DFT results

methylated a-SiO$_2$ (SiOCH model) with 2.8 Si-CH$_3$ and 1.4 OH per nm², RuO4 adsorbed on a full inhibitor layer of acetic acid (bound by AcOH + OH* → C2H3O2* + H2O; 0.7 per nm²), surface cell area 1.45 nm² by transition-state theory on r2SCAN+rVV10 (remark: not checked against measurements; one patch of a glass that a learned potential made; the slab may have a lower form; with estimated vibrations) => Arrhenius activation energy of molecular desorption at 250 °C 0.50 eV, log10 of the desorption prefactor of the molecularly adsorbed species in s⁻¹ at 250 °C 15.4, base-10 logarithm of the rate constant for desorption of the intact molecule in s⁻¹ at 150 °C 9.5, base-10 logarithm of the rate constant for desorption of the intact molecule in s⁻¹ at 250 °C 10.6, base-10 logarithm of the rate constant for desorption of the intact molecule in s⁻¹ at 350 °C 11.4
bare W(110), tetrakis(dimethylamido)zirconium adsorbed on a full inhibitor layer of aniline (bound by aniline → C6H6N* + ½ H2; 2.0 per nm²), less one molecule per cell,, 1.48 nm² cell by transition-state theory on r2SCAN+rVV10 (remark: not checked against measurements; with estimated vibrations) => Arrhenius activation energy of molecular desorption at 250 °C 2.75 eV, log10 of the desorption prefactor of the molecularly adsorbed species in s⁻¹ at 250 °C 24.1, base-10 logarithm of the rate constant for desorption of the intact molecule in s⁻¹ at 150 °C -8.7, base-10 logarithm of the rate constant for desorption of the intact molecule in s⁻¹ at 250 °C -2.4, base-10 logarithm of the rate constant for desorption of the intact molecule in s⁻¹ at 350 °C 1.8